Calculated properties

formula	symmetry	case	method	remark	result
trivalent silicon defect bonded to three Si atoms near the interface of Al-doped HfO2/SiO2 on Si(001)	-	0.7 Å deep in Si, interface 4, bottom Si(001)/SiO2 interface	DFT (r2SCAN)	one site in one model; shallow levels aren't counted	q(E_F = E_VBM), Si 0.00 e; stable charge state at the Si CBM -1 e
fully H-covered Si(111) surface (one terminal H per first-layer Si)	-	band of the Si-H stretch of SiH bonded to three Si (4 modes per cell) at the reacting site before the step Si-H* + MoO2Cl2 → Si-MoO2Cl* + HCl, 1.2 nm² per periodic cell	DFT-PBEsol	not checked against measurements; rough, from few k-points	IR intensity per cell summed over both in-plane directions 0.0 km/mol
Si27C18O45H54 model of organosilicate glass (SiCOH) with a methyl-to-silicon ratio of 2:3	-	reaction Si-O + H2O → Si-OH + H-O of one molecule with one Si-O bond, at a typical Si–O–Si linkage of 150°, breaking bond 1.62 Å, target Si bonded to 3 O and 1 C, leaving O to 2 Si	r2SCAN on r2SCAN+rVV10 geometries	barely checked against measurements; the glass is a bond-switching model; probably about 0.2 eV too low, to judge by coupled cluster on molecules	TS energy (relative to the isolated molecule and bare glass) 1.65 eV; activation barrier ΔE‡ referenced to the molecule's most stable precursor state at the bond 1.81 eV
the reaction 5/6 [Al(N(CH3)2)3]2(g) + 1/2 [CoCl2]2(g) → CoAl(s) + 2/3 AlCl3(g) + 5 CH3NCH2(g) + 5/2 H2(g)	-	-	rev-vdW-DF2	this method missed its lab check, putting depositions too far uphill	electronic energy change of the reaction, ΔE 4.89 eV; Gibbs free energy change at 200 °C for gaseous reactants and products each at 1 bar -0.96 eV; Gibbs free energy change at 300 °C for gaseous reactants and products each at 1 bar -1.98 eV; Gibbs free energy change at 400 °C for gaseous reactants and products each at 1 bar -3.01 eV
HNEt2 adsorbed on bare α-Al2O3(0001)	-	coverage 0.73 per nm², intact	rev-vdW-DF2//r2SCAN+rVV10	-	adsorption energy E_ads (negative = exothermic) -2.10 eV
an extra Mg atom in phosphosilicate glass with one P to eight Si	-	charge +1, Fermi level at mid-gap, mean over cells' lowest sites	PBEsol on r2SCAN geometries	not checked against measurements; the glass is a bond-switching model; an electronic state is unsure	E_sol vs. bulk Mg -0.13 eV; insertion energy relative to an isolated Mg atom -1.85 eV
gaseous W(CO)(NH3)⁻	-	quartet, anion of: ammine(carbonyl)tungsten	PBE0-D3(BJ)//ωB97X-D3(BJ)	-	electronic energy difference (sextet minus quartet) 0.43 eV
InGaZnO4 quenched into the amorphous state at 3 K ps⁻¹	-	O atom (bonded to 1 In and 3 Zn; 3.76 Å from the defect) at an O vacancy (charge 0; the missing O was bonded to 1 In, 1 Ga and 2 Zn; nearest metals In at 1.5 Å, Ga at 1.8 Å, Zn at 2.2 Å, Zn at 2.7 Å and Ga at 3.5 Å)	DFT (r2SCAN)	such values missed their lab check; a learned potential made the glass; includes a lasting rearrangement of the glass; the sign means little, as η is near 1	¹⁷O quadrupolar coupling constant C_Q 1.98 MHz; η (EFG) 0.92
TbScO3 perovskite	-	fully relaxed Pnma, axes a_pc ≤ b_pc ≤ c_pc, single-domain response at 0 K and constant strain	DFT (LDA)	not checked against measurements	ΔD/(ε_0 ΔE) along a between E = ±1 MV/cm 27.0; a-axis polarisation induced by a field of 1 MV/cm 2.31 μC cm⁻²; energy storage density at 1 MV/cm along the a axis 1.15 J/cm³
C at the 86° (8 -9 1 5)/(4 -3 -1 -15) asymmetric GB in hcp Ru	-	putative ground state, 1.93 solutes/nm²	r2SCAN + Landauer transport	this method missed its lab check on pure metals' clean boundaries	Δγ_GB (specific resistance change from the clean GB) 0.012 fΩ m²; areal resistance 0.826 fΩ m²; R̄ (incident from (8 -9 1 5) grain) 54.6 %; R̄ (incident from (4 -3 -1 -15) grain) 60.5 %; area-normalised Landauer conductance, G/A 0.6963 ×10¹⁵ S/m²
freestanding ZrO2 membrane with (101) faces and 8 cation layers, derived from the polar oIII polymorph (Pca2_1)	-	polar c direction, ε_∥ = +1.5% (biaxial), each 38 Å² cell carrying 1 extra OH⁻ on its positive surface and 1 extra H⁺ on its negative surface	one-shot HSE06 on r2SCAN+rVV10 orbitals and geometries	not checked against measurements; sensitive to the arrangement of H; the k-mesh can miss a band edge	surface ionization energy at the positive end of the polarization 7.70 eV; ionisation energy I of the surface with negative bound charge 6.25 eV; E_vac − E_CBM at the positive polar face 3.02 eV; electron affinity of the negative polar surface 1.58 eV; computed E_g (counting any surface states) 4.68 eV
MeOH adsorbed on β-Si3N4(0001) with 6.0 NH2 and 6.0 NH per nm²	-	coverage 0.67 per nm², intact	RPBE-D3//r2SCAN+rVV10	not checked against measurements	adsorption energy E_ads (negative = exothermic) -0.53 eV
decomposition of surface-bound CH3CHCH to surface-bound CH3CCH and hydrogen adatom on Cu(111)	-	-	optB88-vdW//rev-vdW-DF2	not checked against measurements	ΔE_rxn (species adsorbed separately) 0.20 eV
SiHF3 → SiF3 + H (gas phase)	-	-	PBE0-D3(BJ)//ωB97X-D3(BJ)	not checked against measurements	BDE(0 K) 4.04 eV
Al-Nb compound Al3Nb	#139	Al interstitial (Al_{i}), tetragonal D0_22-ordered, space group I4/mmm (No. 139)	r2SCAN + defect scattering theory	not checked against measurements; only the initial slope, as a whole at.% may add far less; may not be converged with the cell's size; a host atom left its site as it relaxed	Tr(Δρ_0)/(3c) (c → 0) 92.9 μΩ cm per at.%; dρ_0,a/dc (c → 0) 94.8 μΩ cm per at.%; c-axis residual resistivity per atomic percent in the dilute limit 89.2 μΩ cm per at.%
m-HfO2	-	H-N pair (H_{i}–N_{i}), spin magnetic moments of 1 and 0 μB in charge states +1 and 0, respectively, metastable in charge state 0	HSE06 + one-dimensional multiphonon theory	one charge is never the lowest (negative U); the host also self-traps holes; near or past the s-wave limit, so it only shows fast capture; depends on where the coupling is taken; such values missed their lab check badly, and real capture can be far faster	direct non-radiative multiphonon capture cross-section for holes at 300 K, defect initially in charge state 0 1.4e-15 cm²; direct non-radiative multiphonon capture cross-section for holes at 150 K, defect initially in charge state 0 1e-15 cm²; direct non-radiative multiphonon capture cross-section for holes at 450 K, defect initially in charge state 0 2e-15 cm²; hole trapping coefficient at 300 K via direct multiphonon emission, trap charge state 0 prior to capture 9.1e-09 cm³/s; activation energy of the hole capture cross section near 300 K for charge state 0 0.02 eV
zinc-blende Ge0.5Si0.5	-	Hf on the Ge site (Hf_{Ge}), ordered approximant, 1e20 defects/cc, charge state 0, Hf in its relaxed off-site position	PBEsol (partly with r2SCAN force constants) + T-matrix and Boltzmann transport	the same calculation in r2SCAN missed its lab check; from a small supercell, whose images affect the defect strongly; the real, disordered material conducts heat much less well	lattice thermal conductivity (LTC) at T = 200 K 40.8 W m⁻¹ K⁻¹; lattice thermal conductivity (LTC) at T = 400 K 24.4 W m⁻¹ K⁻¹; lattice thermal conductivity (LTC) at T = 600 K 18.5 W m⁻¹ K⁻¹
bare W(110) vs. amorphous Si3N4 (4.3 nm⁻² NH2, 4.3 nm⁻² NH)	-	initial uptake of HfCl4 after the inhibitor 1,2,4-triazole (100 Pa; a full layer wherever it stays), precursor pressure of 10 Pa	transition-state theory on optB88-vdW//r2SCAN+rVV10 (no better than guessing on published processes)	r2SCAN+rVV10 missed its lab check on sticking probabilities; first steps on ideal surfaces, not a film's selectivity; one patch of a glass that a learned potential made; the limits are for a further step that takes 1 s or no time; the slab has a lower form; this approach missed its lab check on selectivity; uptake on Si3N4 may be too high; uptake on W(110) may be too high	lower limit of log10 of the uptake-rate ratio W(110)/Si3N4 at 350 °C 6.0; upper bound on log10 of the uptake-rate ratio, W(110) to Si3N4, at 350 °C 8.2
Rh3Se8	R-3	r2SCAN structure	hybrid DFT (HSE06)	-	ballistic conductance per unit area across the (0001) plane 0.0652 ×10¹⁵ S/m²; ballistic conductance per unit area across the (10-10) plane 0.238 ×10¹⁵ S/m²; ballistic conductance per unit area across the (11-20) plane 0.235 ×10¹⁵ S/m²; ballistic conductance per unit area across the (10-11) plane 0.196 ×10¹⁵ S/m²
bare W(110) surface	-	reaction MoF6 → MoF5* + F* at a full inhibitor layer of acetic acid (bound by AcOH → C2H3O2* + ½ H2; 7.4 per nm²), in-plane cell area 1.48 nm²	r2SCAN+rVV10	not checked against measurements; a higher saddle may lie on the way; the inhibitors move aside, over an unknown barrier	E_TS relative to the separated reactants 1.89 eV; ΔE_TS, inhibited minus uninhibited surface, each at its best site 5.13 eV
process that consumes Rh(CH2CHCH2)3(g) and 9 NH3(g) and evolves 9 HCN(g) and 33/2 H2(g) per atom of solid rhodium deposited	-	-	r2SCAN+rVV10//rev-vdW-DF2	this method missed its lab check, putting depositions too far uphill	electronic energy change of the reaction, ΔE 20.78 eV; Gibbs free energy change at 200 °C for gaseous reactants and products each at 1 bar 7.33 eV; Gibbs free energy change at 300 °C for gaseous reactants and products each at 1 bar 5.29 eV; Gibbs free energy change at 400 °C for gaseous reactants and products each at 1 bar 3.22 eV
amorphous Ga-Zn oxide (Ga:Zn = 5:1)	-	H atom (neighbours Ga at 1.68 Å (which has 4 O), Ga at 1.86 Å (3 O); nearest O at 2.48 and 2.60 Å) at an O vacancy holding one H (charge 0; as H on metal; the missing O was bonded to 3 Ga; nearest metals Ga at 1.5 Å, Ga at 1.8 Å, Ga at 2.1 Å, Ga at 3.2 Å and Ga at 3.7 Å)	LAK on r2SCAN geometries	a learned potential made the glass; this form is never the stable one in HSE06	integrated s spin density within the atom's PAW sphere 0.049 electrons
methylated amorphous SiO2 with 2.8 Si-CH3/nm² and 1.4 OH/nm² (model of SiOCH)	-	reaction O-H* + SiMe2(nOct)(NMe2) → O-SiMe2(nOct)* + HNMe2 (SiMe2(nOct)(NMe2) = (dimethylamino)dimethyl(octyl)silane), in-plane cell area 2.90 nm²	ωB97M-V//r2SCAN+rVV10	not checked against measurements; one patch of a glass that a learned potential made; the slab may have a lower form	reaction energy to the adsorbed products, relative to the separated reactants -1.67 eV; reaction energy including product desorption, relative to the separated reactants -1.27 eV; gaseous product desorption energy 0.40 eV
rutile polymorph of TiO2	-	-3% biaxially strained (111) film, Cm structure	r2SCAN+rVV10	not checked against measurements	total-energy difference (strained minus stress-free cell) 83.0 meV per formula unit; average biaxial stress (+ tensile, − compressive) -15.0 GPa